First-principles data

DFT (PBEsol) gives Hf substituting for Ca in SrCaAg3 in Cmcm (1 in 6) a density of electronic states g(E) within roughly 0.4 eV on either side of the Fermi level of 0.498 states/eV per atom. r2SCAN meta-GGA gives substitutional Br on the O site (site 3 of 4) in orthorhombic LaTaO4 (1 out of 16) a calculated width of the largest electronic gap close to EF of 3.443 eV and a calculated HOMO-LUMO gap of 0.000 eV. HISS+SOC gives hexagonal BaHfAu2Ga2 in P-6m2, hexagonal a density of electronic states g(E) within roughly 0.2 eV on either side of the Fermi level of 0.367 states/eV per atom. r2SCAN meta-GGA predicts that neutral Sn on the Pb site (site 1 of 2) in orthorhombic Pb2CdSnS4 in Pmm2, orthorhombic (32-atom host supercell) has a calculated HOMO-LUMO gap of 0.000 eV.